First-principles data

Crystal & Space group & System & Method & Remark & Electron band mass [m_0] \\
\hline
Zn4SnSiO8 & F-43m & - & DFT (PBE) & - & 0.23 \\
In2 N5 Sc2 Y1 & Imm2 & (001) in-plane biaxial strain of +1% & DFT (r2SCAN) & - & 0.33 \\
Cd3 Se4 Zn1 & P$\bar{4}$3m & - & DFT (r2SCAN) & - & 0.10 \\
S2 Se1 Zn3 & P3m1 & at 6 GPa & DFT (PBE) & - & 0.17 \\
Ga3PAs2 & P3m1 & -1% uniaxial strain along [1-100] & optB88-vdW & - & 0.08 \\
Bi2 Te3 & - & 2D sheet & WC & - & 0.10 \\
K1 La1 O4 Ti1 & P4/nmm & +1.6% biaxial strain parallel to (001), zero out-of-plane strain & DFT (r2SCAN) & - & 0.89 \\
K2 Li1 S4 V1 & Fddd & +2% biaxial strain parallel to (001), zero out-of-plane strain & DFT (PBEsol) & - & 1.66 \\
Li4 O4 Sn1 & I4/m & - & DFT (PBE) & - & 0.54 \\
reidite (ZrSiO$_4$) & - & - & DFT (r2SCAN) & - & 3.80 \\
GaAl3O6 & R3 & - & DFT (PBE) & - & 0.39 \\
In6Se5S & - & sheet, +1% biaxial strain in its plane & DFT (r2SCAN) & - & 0.20 \\
PbZnI$_{4}$ & P3m1, No. 156 & on the lattice of PbCdI4 & PBE+D3(BJ) & - & 0.56 \\
Mg1 O3 Ti1 & Cm & - & AM05 & doubtful & 2.98 \\
O2 Sn1 Zn1 & P4mm & - & DFT (LDA) & doubtful & 0.34 \\
Hf1 O6 Pb2 Ti1 & P4mm & - & TPSS & doubtful & 1.00 \\
Ba1 Hf1 O6 Sn1 Sr1 & P4$_2$/mmc & -4.5% biaxial strain parallel to (001), zero out-of-plane strain & DFT (PBEsol) & - & 0.43 \\
Ge1 S1 & - & 2D sheet & PBE+SOC & doubtful: it relaxed to a cell whose proportions differ from the given one's by over 8% & 0.30 \\
Mg5 S3 Se2 & I$\bar{4}$m2 & - & revTPSS & - & 0.24 \\
Cd6 Se1 Te5 & P31m & +2.4% biaxial strain parallel to (0001), zero out-of-plane strain & PBE+D3 & - & 0.04 \\
SnTe & P63/mmc & - & DFT (PBEsol) & doubtful: the gap is so narrow that the bands may be inverted & 1.15 \\
Ge1 O8 Si1 Zn4 & I$\bar{4}$ & +3.6% [001]/[100] shear strain & DFT (PBEsol) & - & 0.29 \\
Ge1 O4 Ti1 & P$\bar{4}$2$_1$m & - & DFT (PBEsol) & - & 1.33 \\
Ge6 Si5 Sn1 & C2 & +3% [010] uniaxial strain & AM05 & doubtful & 0.26 \\